Relaxed structures from a DFT study of these cases:
- an O vacancy with added S near the interface of amorphous HfO2 on amorphous Al2O3
- an O vacancy near the interface of amorphous HfO2 on amorphous Al2O3

They can include metastable forms and reference structures, such as a clean host or a free molecule. Learned potentials proposed many of the starting structures, and made any amorphous part.

A periodic cell (Al52Hf40O157S, charge +6), relaxed in HSE06:
250
Lattice="11 0 0 0 11 0 0 0 23.3476" pbc="T T T"
Al 3.282 7.151 0.023
O 0.731 4.521 0.151
Hf 0.043 6.562 0.197
Hf 4.668 2.356 0.421
Hf 1.155 9.5 0.371
O 2.414 0.161 0.55
O 9.663 3.109 0.548
O 3.74 5.452 0.543
O 7.079 7.271 0.643
Hf 8.162 1.855 0.79
Hf 4.529 9.976 0.879
Hf 8.093 8.942 1.094
O 10.075 8.228 1.178
O 1.684 7.604 1.258
O 4.421 7.787 1.32
O 7.56 5.022 1.524
O 8.541 10.972 1.473
O 0.967 1.896 1.666
Hf 5.468 5.834 1.692
O 6.29 9.81 1.794
O 5.126 3.797 1.941
O 4.405 1.236 2.019
Hf 0.116 3.726 2.071
O 10.314 5.729 2.08
O 0.931 9.803 2.429
O 3.514 9.915 2.614
Hf 2.367 0.663 2.698
O 7.158 1.8 2.675
O 1.76 4.269 2.95
Hf 3.085 7.968 3.052
Hf 10.909 8.041 3.069
Hf 8.52 5.292 3.245
O 8.4 9.011 3.171
Hf 7.344 10.85 3.311
O 4.158 6.272 3.442
O 6.721 6.494 3.445
O 9.588 3.507 3.489
Hf 5.294 2.596 3.575
O 1.475 6.941 3.699
O 3.558 1.65 4.185
O 9.529 6.967 4.207
O 7.095 3.987 4.266
O 8.97 0.467 4.413
O 1.24 0.888 4.371
Hf 2.583 5.149 4.428
O 4.461 4.129 4.585
Hf 7.555 7.962 4.722
O 6.419 9.736 4.825
Hf 8.445 2.434 4.854
O 10.924 8.958 4.939
O 3.291 8.476 4.981
O 6.487 1.514 5.078
Hf 5.798 5.533 5.204
Hf 10.779 10.963 5.301
O 1.95 3.544 5.563
O 7.857 6.015 5.629
O 5.816 7.488 5.826
Hf 2.578 1.583 5.951
O 10.29 1.931 6.026
O 1.396 6.098 6.081
Hf 4.72 9.171 6.051
O 10.155 5.16 6.206
Hf 10.463 7.241 6.167
O 4.146 0.173 6.338
O 8.685 8.529 6.312
O 3.871 5.676 6.606
O 1.425 10.955 6.656
O 8.235 3.082 6.793
O 4.424 2.713 6.898
Hf 5.734 1.17 7.002
Hf 0.808 4.239 7.039
O 6.317 4.809 7.122
Hf 8.402 5.024 7.26
O 9.995 10.616 7.374
O 0.818 8.17 7.499
O 7.745 0.791 7.619
Hf 2.546 6.959 7.57
Hf 8.037 9.812 7.658
O 5.994 10.005 7.698
O 1.656 2.409 7.814
Hf 9.527 1.721 7.9
Hf 4.605 4.364 7.937
O 3.711 8.652 7.867
O 9.425 6.793 8.132
O 10.244 3.724 8.299
Hf 0.859 10.064 8.297
O 1.622 5.339 8.566
O 4.985 1.12 8.961
O 2.516 10.843 9.225
O 3.679 6.256 9.31
Hf 4.516 10.136 9.33
O 0.106 0.752 9.426
O 3.538 3.376 9.459
O 8.163 4.886 9.524
O 8.616 9.438 9.505
O 6.266 3.431 9.59
Hf 2.032 1.767 9.684
O 5.991 5.78 9.68
O 9.073 2.18 9.89
Hf 9.697 7.619 9.924
O 5.882 8.641 10.02
O 0.435 8.668 10.079
Hf 9.969 3.993 10.236
S 6.813 4.692 10.278
Hf 2.736 4.875 10.496
O 1.101 3.651 10.576
Hf 4.64 7.322 10.759
Hf 5.255 1.998 10.877
O 10.348 5.947 10.947
O 3.364 8.917 10.865
O 5.672 10.933 10.954
Hf 7.292 9.722 11.163
Hf 10.108 0.947 11.324
O 3.407 1.507 11.263
O 8.342 7.763 11.397
O 4.485 4.146 11.635
O 8.201 0.423 11.773
O 1.075 1.454 11.797
Hf 1.476 9.004 11.813
O 3.092 6.327 11.946
O 10.082 3.001 11.989
O 5.9 6.678 12.24
O 10.857 10.145 12.182
Al 0.823 3.212 12.342
O 6.314 2.128 12.652
Al 10.583 6.129 12.714
Al 5.205 5.164 12.849
Al 2.606 1.253 12.853
O 0.83 7.444 12.913
Al 7.473 7.285 12.959
O 7.113 9.093 13.037
O 0.743 4.859 13.072
Al 7.976 1.432 13.309
O 8.873 5.985 13.336
O 2.04 10.452 13.298
O 2.181 2.945 13.455
O 9.794 0.944 13.594
Al 2.434 6.671 13.616
O 4.115 0.711 13.688
O 6.438 4.529 13.965
O 3.337 8.182 13.962
Al 0.181 10.78 13.958
Al 5.521 1.601 14.189
O 8.543 2.895 14.229
Al 8.164 4.583 14.27
O 4.359 5.718 14.338
Al 3.561 10.041 14.342
O 6.932 0.534 14.5
Al 6.822 9.768 14.643
O 6.758 7.231 14.721
Al 1.489 4.114 14.781
Al 4.843 7.558 14.92
O 0.8 1.226 14.959
Al 10.128 2.195 14.953
O 5.152 9.403 14.992
O 1.949 5.849 15.116
O 10.673 9.691 15.221
O 10.751 3.887 15.316
Al 5.305 4.535 15.367
O 5.155 2.738 15.538
O 8.095 9.228 15.719
O 8.336 5.223 15.909
O 3.098 10.849 15.858
Al 8.092 7.4 15.991
Al 2.135 1.366 16.119
O 2.339 3.206 16.059
O 9.884 7.119 16.134
O 9.506 1.258 16.3
Al 9.201 10.453 16.448
Al 10.174 5.248 16.49
Al 10.969 8.496 16.512
O 4.273 7.234 16.556
Al 2.238 6.307 16.859
O 5.788 4.91 17.007
O 1.556 7.971 17.158
Al 5.479 2.379 17.332
Al 4.143 10.455 17.267
O 7.197 2.9 17.448
O 0.663 5.563 17.362
Al 7.578 4.73 17.475
O 7.26 7.153 17.529
O 5.318 0.704 17.646
Al 8.462 1.702 17.632
O 7.944 0.03 17.68
O 10.286 9.728 17.651
O 2.52 1.548 17.805
Al 2.52 3.401 17.849
Al 5.503 7.605 17.784
O 3.138 5.2 17.933
O 5.372 9.325 17.901
O 9.527 4.448 17.99
O 2.773 10.116 18.317
O 4.346 3.194 18.5
Al 4.825 5.008 18.565
Al 1.98 8.662 18.748
Al 6.654 10.359 18.661
O 1.117 3.559 18.936
Al 0.132 5.057 19.044
O 9.105 2.093 19.184
O 7.568 5.176 19.193
O 5.246 6.631 19.204
Al 7.88 7.051 19.345
Al 10.613 10.419 19.259
Al 2.563 0.549 19.379
O 7.372 8.908 19.51
O 0.75 0.703 19.571
O 9.594 7.014 19.551
Al 8.784 3.877 19.657
O 0.581 9.038 19.727
O 1.023 6.314 19.976
O 2.986 7.952 19.969
O 6.632 0.457 20.157
Al 0.885 2.371 20.227
O 5.29 4.486 20.333
O 2.648 2.039 20.364
O 9.36 10.776 20.4
Al 3.895 3.243 20.458
Al 10.897 7.609 20.486
Al 8.214 1.29 20.56
O 10.272 4.231 20.561
O 3.735 10.678 20.582
Al 2.606 6.353 20.795
O 7.804 3.073 20.911
Al 5.656 6.144 21.029
O 2.902 4.583 21.126
O 7.195 7.044 21.104
Al 3.909 8.914 21.176
Al 5.228 0.365 21.3
Al 7.146 8.807 21.25
O 5.01 2.302 21.468
Al 6.346 3.537 21.672
O 4.253 7.004 21.736
O 5.562 9.415 21.709
O 0.415 2.42 21.945
Al 9.524 10.639 22.14
O 0.048 8.123 22.197
O 8.484 1.038 22.325
Al 10.348 3.871 22.365
O 8.356 9.328 22.448
O 6.305 5.144 22.487
O 1.899 6.374 22.463
O 9.442 5.559 22.711
O 3.051 8.957 22.823
Al 2.478 4.577 22.907
O 0.066 10.957 22.902
O 5.157 0.473 23.071
O 2.785 2.819 23.232
Al 7.773 5.811 23.239
Al 1.323 1.541 23.263
O 6.616 2.755 23.315

A periodic cell (Al52Hf40O157S, charge +5, net moment 1 μB), relaxed in HSE06:
250
Lattice="11 0 0 0 11 0 0 0 23.3476" pbc="T T T"
Al 3.303 7.15 0.017
O 0.746 4.527 0.153
Hf 0.054 6.568 0.202
Hf 4.687 2.371 0.423
Hf 1.165 9.505 0.378
O 2.416 0.17 0.533
O 3.758 5.452 0.537
O 9.678 3.112 0.553
O 7.1 7.274 0.651
Hf 8.174 1.859 0.793
Hf 4.559 9.974 0.865
Hf 8.11 8.949 1.105
O 10.091 8.236 1.178
O 1.692 7.596 1.267
O 4.44 7.79 1.31
O 7.562 5.016 1.531
O 8.562 10.977 1.475
O 0.994 1.918 1.665
Hf 5.469 5.841 1.726
O 6.307 9.813 1.812
O 5.137 3.803 1.948
O 4.407 1.25 2.006
Hf 0.144 3.746 2.09
O 10.325 5.741 2.084
O 0.943 9.795 2.431
O 7.14 1.789 2.647
O 3.518 9.923 2.566
Hf 2.389 0.673 2.689
O 1.762 4.318 2.985
Hf 3.082 7.986 3.039
Hf 10.904 8.037 3.084
O 8.432 9.014 3.177
Hf 8.515 5.278 3.254
Hf 7.366 10.862 3.334
O 4.144 6.284 3.417
O 9.604 3.503 3.491
O 6.73 6.487 3.462
Hf 5.31 2.598 3.586
O 1.48 6.966 3.758
O 3.591 1.622 4.179
O 9.534 6.941 4.222
O 7.12 3.976 4.285
O 8.999 0.492 4.409
O 1.253 0.891 4.351
Hf 2.614 5.192 4.476
O 4.481 4.142 4.586
Hf 7.589 7.956 4.731
Hf 8.475 2.448 4.889
O 3.34 8.553 4.922
O 10.917 8.954 4.942
O 6.486 9.746 4.873
O 6.523 1.507 5.065
Hf 5.799 5.541 5.279
Hf 10.805 10.958 5.292
O 1.988 3.509 5.524
O 7.85 6.002 5.659
O 5.87 7.502 5.83
Hf 2.619 1.521 5.957
O 10.324 1.961 6.046
Hf 4.738 9.132 6.087
O 10.149 5.114 6.205
O 1.376 6.069 6.188
Hf 10.501 7.185 6.179
O 4.163 0.114 6.332
O 8.716 8.49 6.33
O 3.911 5.79 6.497
O 1.442 10.892 6.613
O 4.381 2.604 6.832
O 8.256 3.096 6.826
Hf 5.746 1.133 6.998
Hf 0.849 4.143 6.981
O 6.249 4.8 7.194
Hf 8.377 5.027 7.275
O 10.005 10.627 7.352
O 0.844 8.153 7.529
O 7.777 0.804 7.59
Hf 8.037 9.822 7.612
Hf 2.547 6.966 7.738
O 6.013 10.002 7.704
O 1.645 2.313 7.779
Hf 9.556 1.725 7.927
Hf 4.407 4.322 7.852
O 3.793 8.575 7.917
O 9.481 6.749 8.127
O 10.321 3.749 8.337
O 2.276 4.931 8.302
Hf 0.834 10.069 8.289
O 5.063 1.102 8.949
O 2.508 10.842 9.163
O 0.066 0.757 9.421
Hf 4.527 10.173 9.376
O 3.623 3.165 9.513
O 8.13 5.011 9.543
O 4.633 5.686 9.484
O 8.551 9.408 9.457
O 6.37 3.362 9.632
Hf 2.037 1.76 9.697
O 2.507 6.875 9.838
O 9.061 2.235 9.891
Hf 9.664 7.638 9.911
O 5.829 8.607 10.021
O 0.316 8.791 10.054
Hf 9.987 4.035 10.25
S 6.921 4.531 10.398
Hf 2.917 4.874 10.449
O 1.155 3.741 10.552
Hf 4.456 7.367 10.7
Hf 5.194 2.02 10.889
O 10.339 5.979 10.941
O 3.378 9.096 10.992
O 5.686 10.927 10.956
Hf 7.262 9.704 11.148
O 3.396 1.322 11.249
Hf 10.1 0.975 11.325
O 8.326 7.771 11.389
O 4.541 3.962 11.709
Hf 1.452 9.029 11.739
O 8.216 0.394 11.761
O 1.082 1.493 11.758
O 10.119 3.03 11.981
O 3.335 6.113 12.149
O 5.869 6.672 12.124
O 10.855 10.181 12.19
Al 0.867 3.26 12.304
O 6.328 2.087 12.646
Al 10.591 6.143 12.704
Al 2.596 1.23 12.847
Al 5.032 5.247 12.817
O 0.897 7.431 12.848
Al 7.404 7.268 12.916
O 7.065 9.084 13.027
O 0.729 4.868 13.101
Al 7.962 1.418 13.297
O 8.868 6 13.315
O 2.018 10.448 13.306
O 2.187 2.942 13.443
O 9.79 0.961 13.587
Al 2.447 6.679 13.637
O 4.103 0.714 13.711
O 6.413 4.579 13.882
O 3.343 8.182 13.999
Al 0.18 10.785 13.954
Al 5.525 1.597 14.177
O 8.527 2.906 14.209
Al 8.131 4.596 14.225
Al 3.545 10.037 14.341
O 4.39 5.752 14.445
O 6.934 0.521 14.506
Al 6.806 9.754 14.639
O 6.737 7.246 14.713
Al 1.484 4.114 14.773
Al 10.116 2.209 14.935
O 0.791 1.233 14.957
Al 4.828 7.558 14.967
O 1.942 5.853 15.124
O 5.138 9.42 15.051
O 10.661 9.694 15.219
O 10.751 3.884 15.328
Al 5.366 4.541 15.338
O 5.192 2.749 15.524
O 8.09 9.226 15.715
O 8.322 5.223 15.884
O 3.074 10.842 15.859
Al 8.085 7.396 15.971
Al 2.13 1.368 16.111
O 2.34 3.208 16.052
O 9.88 7.118 16.126
O 9.498 1.264 16.285
Al 9.197 10.457 16.434
Al 10.175 5.247 16.476
Al 10.961 8.499 16.51
O 4.244 7.273 16.611
Al 2.244 6.314 16.862
O 5.8 4.916 17.001
O 1.546 7.977 17.159
Al 4.163 10.438 17.233
Al 5.486 2.384 17.315
O 0.66 5.571 17.363
O 7.203 2.905 17.459
Al 7.586 4.737 17.469
O 7.265 7.16 17.525
O 5.315 0.707 17.621
Al 8.47 1.707 17.627
O 10.282 9.736 17.647
O 7.951 0.036 17.68
O 2.508 1.555 17.801
Al 2.519 3.404 17.841
Al 5.51 7.616 17.803
O 3.135 5.202 17.942
O 5.387 9.333 17.928
O 9.523 4.452 17.977
O 2.799 10.117 18.311
O 4.351 3.195 18.487
Al 4.829 5.009 18.551
Al 1.993 8.67 18.739
Al 6.669 10.363 18.666
O 1.117 3.563 18.935
Al 0.135 5.065 19.042
O 9.125 2.092 19.178
O 7.579 5.185 19.191
O 5.254 6.628 19.209
Al 7.895 7.057 19.342
Al 10.62 10.421 19.255
Al 2.579 0.551 19.364
O 9.61 7.016 19.547
O 7.393 8.915 19.514
O 0.763 0.698 19.572
Al 8.79 3.879 19.648
O 0.591 9.041 19.719
O 1.033 6.314 19.98
O 2.992 7.957 19.967
O 6.641 0.46 20.155
Al 0.898 2.369 20.221
O 5.299 4.483 20.323
O 2.661 2.041 20.354
Al 3.905 3.247 20.448
O 9.371 10.778 20.403
Al 10.912 7.613 20.484
Al 8.227 1.292 20.555
O 10.271 4.239 20.561
O 3.746 10.682 20.583
Al 2.618 6.355 20.791
O 7.807 3.068 20.893
Al 5.673 6.142 21.021
O 2.913 4.586 21.122
O 7.206 7.052 21.096
Al 3.917 8.919 21.174
Al 5.236 0.375 21.299
Al 7.156 8.81 21.254
O 5.019 2.305 21.462
Al 6.358 3.538 21.662
O 4.267 7.005 21.729
O 5.57 9.418 21.715
O 0.428 2.426 21.941
Al 9.531 10.643 22.144
O 0.058 8.124 22.195
O 8.494 1.045 22.322
Al 10.359 3.877 22.37
O 6.33 5.145 22.467
O 1.914 6.38 22.462
O 8.362 9.335 22.454
O 9.451 5.561 22.72
O 3.06 8.956 22.822
Al 2.492 4.583 22.904
O 0.07 10.956 22.908
O 5.181 0.484 23.069
O 2.802 2.827 23.225
Al 1.338 1.554 23.263
O 6.633 2.764 23.306
Al 7.781 5.807 23.252

A periodic cell (Al52Hf40O157S, charge +4), relaxed in HSE06:
250
Lattice="11 0 0 0 11 0 0 0 23.3476" pbc="T T T"
Al 3.302 7.157 0.024
O 0.746 4.53 0.154
Hf 0.05 6.57 0.205
Hf 4.688 2.362 0.422
Hf 1.159 9.508 0.382
O 2.408 0.173 0.534
O 3.756 5.459 0.541
O 9.674 3.111 0.55
O 7.092 7.267 0.653
Hf 8.171 1.855 0.793
Hf 4.543 9.987 0.89
Hf 8.098 8.948 1.105
O 10.08 8.236 1.171
O 1.684 7.599 1.267
O 4.43 7.801 1.321
O 7.551 5.011 1.55
O 8.559 10.973 1.461
O 0.991 1.929 1.664
Hf 5.455 5.843 1.752
O 6.3 9.817 1.81
O 5.125 3.797 1.941
O 4.405 1.231 1.999
Hf 0.135 3.757 2.1
O 10.316 5.742 2.081
O 0.923 9.804 2.422
O 7.124 1.781 2.626
O 3.497 9.928 2.586
Hf 2.379 0.685 2.697
O 1.745 4.326 3.005
Hf 3.065 7.987 3.058
Hf 10.883 8.044 3.085
O 8.423 9.011 3.171
Hf 8.502 5.278 3.282
Hf 7.356 10.862 3.342
O 4.117 6.284 3.412
O 9.596 3.504 3.492
O 6.709 6.483 3.468
Hf 5.309 2.604 3.59
O 1.456 6.975 3.768
O 3.578 1.646 4.172
O 9.524 6.944 4.216
O 7.111 3.963 4.283
O 9 0.489 4.393
O 1.251 0.896 4.351
Hf 2.605 5.189 4.505
O 4.478 4.152 4.577
Hf 7.582 7.953 4.736
Hf 8.475 2.44 4.894
O 3.342 8.54 4.938
O 10.914 8.964 4.933
O 6.467 9.738 4.855
O 6.523 1.492 5.042
Hf 5.798 5.534 5.313
Hf 10.805 10.963 5.298
O 1.969 3.516 5.545
O 7.852 5.99 5.647
O 5.873 7.501 5.847
Hf 2.622 1.539 5.97
O 10.319 1.954 6.03
Hf 4.737 9.135 6.108
O 10.168 5.117 6.194
O 1.397 6.067 6.204
Hf 10.53 7.188 6.182
O 4.168 0.123 6.318
O 8.71 8.509 6.309
O 3.932 5.773 6.521
O 1.445 10.908 6.61
O 4.38 2.616 6.835
O 8.252 3.091 6.813
Hf 5.748 1.14 7.001
Hf 0.845 4.15 7.03
O 6.271 4.773 7.189
Hf 8.4 5.02 7.287
O 10.017 10.618 7.352
O 7.792 0.797 7.541
O 0.893 8.168 7.505
Hf 8.044 9.818 7.615
O 6.017 10.014 7.703
O 1.63 2.318 7.787
Hf 2.567 6.964 7.763
Hf 9.566 1.718 7.92
Hf 4.452 4.328 7.908
O 3.811 8.573 7.932
O 9.549 6.802 8.064
O 2.279 4.932 8.322
Hf 0.854 10.068 8.291
O 10.263 3.764 8.351
O 5.089 1.129 8.94
O 2.525 10.848 9.148
O 0.088 0.737 9.419
O 8.143 5.213 9.442
Hf 4.538 10.208 9.41
O 3.641 3.174 9.521
O 4.609 5.706 9.493
O 8.546 9.394 9.46
Hf 2.036 1.775 9.718
O 6.493 3.372 9.775
O 9.06 2.141 9.868
O 2.479 6.896 9.857
Hf 9.642 7.594 9.903
O 5.823 8.628 10.031
O 0.287 8.768 10.045
Hf 9.772 4.019 10.275
Hf 2.89 4.878 10.464
O 1.172 3.715 10.552
S 7.229 4.489 10.576
Hf 4.455 7.373 10.7
Hf 5.222 2.091 10.874
O 10.339 5.958 10.944
O 3.374 9.112 11
O 5.712 10.956 10.953
O 3.417 1.311 11.226
Hf 7.267 9.707 11.152
Hf 10.109 0.955 11.316
O 8.315 7.766 11.396
O 1.09 1.464 11.745
Hf 1.44 9.007 11.719
O 8.225 0.385 11.777
O 4.471 3.949 11.752
O 10.109 2.985 11.983
O 3.321 6.131 12.148
O 5.824 6.732 12.17
O 10.855 10.16 12.195
Al 0.851 3.247 12.274
O 6.339 2.108 12.65
Al 10.595 6.131 12.696
Al 2.609 1.22 12.817
Al 5.032 5.254 12.796
Al 7.394 7.275 12.917
O 0.898 7.422 12.854
O 7.069 9.092 13.038
O 0.717 4.848 13.101
Al 7.973 1.423 13.292
O 8.875 6.009 13.328
O 2.019 10.441 13.303
O 2.156 2.913 13.44
O 9.792 0.946 13.601
Al 2.452 6.683 13.64
O 4.107 0.711 13.705
O 6.42 4.593 13.87
O 3.344 8.184 14.015
Al 0.189 10.777 13.952
Al 5.528 1.601 14.161
O 8.533 2.905 14.219
Al 8.138 4.596 14.215
Al 3.543 10.038 14.333
O 4.388 5.752 14.439
O 6.936 0.529 14.506
Al 6.807 9.765 14.642
O 6.737 7.248 14.724
Al 1.479 4.102 14.751
Al 10.123 2.201 14.933
O 0.783 1.219 14.976
Al 4.833 7.557 14.959
O 1.938 5.846 15.119
O 5.138 9.427 15.064
O 10.663 9.689 15.222
O 10.754 3.876 15.337
Al 5.37 4.544 15.321
O 5.197 2.752 15.514
O 8.09 9.23 15.719
O 8.324 5.217 15.883
O 3.075 10.842 15.855
O 2.342 3.208 16.044
Al 8.086 7.398 15.968
Al 2.132 1.367 16.102
O 9.878 7.116 16.134
O 9.5 1.264 16.29
Al 9.204 10.458 16.428
Al 10.175 5.239 16.472
Al 10.961 8.496 16.51
O 4.248 7.273 16.607
Al 2.239 6.307 16.854
O 5.799 4.914 16.992
O 1.547 7.973 17.157
Al 4.174 10.426 17.214
Al 5.484 2.382 17.302
O 0.657 5.572 17.366
O 7.201 2.903 17.461
Al 7.583 4.734 17.462
O 7.268 7.157 17.525
O 5.314 0.705 17.607
Al 8.47 1.707 17.624
O 10.283 9.734 17.648
O 7.954 0.037 17.678
O 2.502 1.556 17.796
Al 2.514 3.403 17.832
Al 5.512 7.611 17.797
O 3.132 5.199 17.936
O 5.393 9.329 17.933
O 9.524 4.447 17.978
O 2.809 10.114 18.302
O 4.351 3.193 18.478
Al 4.826 5.006 18.541
Al 1.998 8.67 18.734
Al 6.676 10.359 18.661
O 1.115 3.565 18.936
Al 0.131 5.067 19.042
O 9.129 2.089 19.176
O 7.579 5.183 19.185
O 5.247 6.624 19.202
Al 7.903 7.055 19.334
Al 10.621 10.419 19.254
Al 2.583 0.551 19.353
O 9.619 7.004 19.543
O 7.418 8.919 19.502
O 0.766 0.695 19.571
Al 8.789 3.877 19.644
O 0.594 9.037 19.714
O 1.037 6.31 19.983
O 2.991 7.958 19.969
O 6.641 0.46 20.147
Al 0.9 2.367 20.219
O 2.662 2.042 20.347
O 5.296 4.482 20.316
Al 3.905 3.247 20.445
O 9.375 10.777 20.404
Al 8.227 1.29 20.55
Al 10.916 7.61 20.482
O 10.266 4.24 20.564
O 3.737 10.684 20.581
Al 2.622 6.356 20.796
O 7.8 3.063 20.88
Al 5.675 6.141 21.015
O 2.915 4.585 21.127
O 7.202 7.057 21.075
Al 7.161 8.811 21.239
Al 3.916 8.921 21.175
Al 5.235 0.367 21.292
O 5.018 2.301 21.456
Al 6.356 3.535 21.656
O 4.269 7.005 21.73
O 5.574 9.42 21.68
O 0.431 2.429 21.939
Al 9.523 10.642 22.148
O 0.053 8.122 22.191
O 8.488 1.046 22.316
Al 10.358 3.878 22.373
O 8.355 9.332 22.449
O 6.344 5.143 22.452
O 1.915 6.384 22.464
O 9.445 5.559 22.726
O 3.062 8.961 22.824
Al 2.493 4.587 22.909
O 0.064 10.958 22.906
O 5.174 0.474 23.062
O 2.804 2.829 23.226
Al 1.336 1.56 23.267
O 6.631 2.761 23.299
Al 7.778 5.791 23.278
